Calculated properties

At the PBE level, Ge2ZrO6 (Immm, no. 71) shows a directionally averaged hole effective mass (harmonic mean) of 1.636 m0. According to LDA, HfPtSe4 (C2/m, no. 12) (-2.4% biaxial strain parallel to (100)) has a N(E) within ~0.2 eV of EF of 0.220 states/eV per atom, an energy difference ΔE with respect to the unstrained lattice of 9.304 meV per atom and an average of the two in-plane principal stresses (tension taken as positive) of -2.763 GPa. According to rVV10, Mo2S2SeTe (P3m1, no. 156) (+0.5% biaxial strain parallel to (0001)) (remark: doubtful: the gap is so narrow that the bands may be inverted) has a directionally averaged hole effective mass (harmonic mean) of 0.898 m0. According to BLYP, tetragonal SrZrO3 (I4/mcm) (-1.6% uniaxial strain along [001]) has an energy difference ΔE with respect to the unstrained lattice of 3.255 meV per atom and a stress along the uniaxial loading direction (positive for tension) of -4.541 GPa. According to HSE06, O3-NaCoO2 (R-3m) has a calculated band gap of 4.06 eV. According to PBE, Ga7CCl12 (R-3, no. 148) (at 4 gigapascals) has a cell volume per atom of 20.0 Å^3/atom. According to r2SCAN, TlHgCl3 (Pm-3m, no. 221) has a N(E) within ~0.2 eV of EF of 0.035 states/eV per atom. Experiment gives unstrained AlN (P63mc) an electronic permittivity of 4.6. At the PBE+D3(BJ) level, wurtzite AlN (P63mc) (+1.6% biaxial strain in the (10-10) plane) shows a lowest Γ-point phonon frequency excluding acoustic modes (imaginary reported as negative) of 231.8 cm⁻¹ and an average high-frequency dielectric constant of 4.551. Experimentally, unstrained Y2O3 (Ia-3) has a band gap of 5.6 eV (approximate value). At the PBE level, A-type Y2O3 (P-3m1, no. 164) (biaxially strained by +2% in the (10-10) plane, cell otherwise fixed) shows a calculated band gap of 4.15 eV. At the PBEsol level, Rb4PdPtC4 (C2/m, no. 12) shows a lattice parameter a of 13.93 Å, a b lattice parameter of 5.330 Å, a c of 9.230 Å, a calculated density of 4.474 g/cm3, an average nearest-neighbor distance of 2.150 Å and a lattice parameter β (conventional cell) of 131.5 °. At the PET-OMAD-S (machine-learned potential) level, Sn4Ge3Si5 (Cm, no. 8) shows a bulk modulus K of 52 GPa. At the PBEsol level, Pt2ZnAg (P4/mmm, no. 123) (-2% biaxial strain parallel to (001)) shows a lattice parameter a of 3.876 Å, a c of 3.929 Å, a calculated density of 15.85 g/cm3, an average nearest-neighbor distance of 2.740 Å, a shortest Ag nearest-neighbour distance of 2.740 Å and a longest Ag–X distance (X = first-shell neighbor) of 2.759 Å. According to PBEsol, MnVO2S2 (Pm, no. 6) has a cell volume per atom of 12.8 Å^3/atom. When unstrained MgF2 (P42/mnm) is measured, the band gap is 12.2 eV. At the HSE06@PBE level, sellaite (MgF2) (uniaxial strain ∥ [100]: -4.5%, transverse dimensions constant) shows a calculated band gap of 9.66 eV. At the r2SCAN level, Ba2La2MnO6 (I4/mmm, no. 139) shows a calculated band gap of 0.00 eV. At the PET-OMat-S (machine-learned potential) level, LiCoOSe (R3m, no. 160) (at 1.5 gigapascals) (remark: without LO-TO splitting) shows a highest-frequency Γ mode without LO–TO splitting of 430 cm⁻¹.